Calculated properties

- HfPdZn2 (space group P4/mmm): N12 lowest zone-center optical phonon frequency (negative if imaginary) 83.90 cm^-1
- Al4NPAs2 (space group Pm, #6), constrained to the Ga4NPAs2 lattice: GGA-PBEsol lowest zone-center optical phonon frequency (negative if imaginary) 81.52 cm^-1
- Ba2HgCu (space group R3m, #160): r²SCAN lowest zone-center optical phonon frequency (negative if imaginary) 40.08 cm^-1
- YPt2Pd (space group P4/mmm, #123): r²SCAN lowest zone-center optical phonon frequency (negative if imaginary) 113.5 cm^-1, phonon-limited in-plane resistivity ρab at 300 K 12.28 μΩ·cm, e-ph resistivity at 300 K (I ∥ c) 15.30 μΩ·cm, total EPC strength λ 0.254, conduction-electron mean free path at 300 K 12.61 nm
- Ag2HgGeSe2Te2 (space group Fmm2, #42): PET-MAD-S 1.6 (machine-learned potential) lowest zone-center optical phonon frequency (negative if imaginary) 18.94 cm^-1
- InGaS2 (space group R3m, #160): LDA lowest zone-center optical phonon frequency (negative if imaginary) 57.88 cm^-1
- H4PbNCl3 (space group R3, #146): r²SCAN lowest zone-center optical phonon frequency (negative if imaginary) 59.21 cm^-1, average electronic part of the relative permittivity 3.276, directionally averaged long-wavelength refractive index 1.810, ne − no 0.077
- 27R-SiC, uniaxially strained by -1.5% along [1-100]: non-SCC DFTB (tight binding) lowest zone-center optical phonon frequency (negative if imaginary) 103.5 cm^-1